{"compound": "Sc2GeS4", "space_group": "R-3m", "method": "MACE-MPA-0+D3(BJ) (machine-learned potential)", "shear modulus (Hill average) [GPa]": 5.36, "Young's modulus (Hill average) [GPa]": 15.32, "elastic constant C11 [GPa]": 63.98, "elastic constant C12 [GPa]": 36.19, "elastic constant C13 [GPa]": 21.32, "elastic constant C33 [GPa]": 47.59}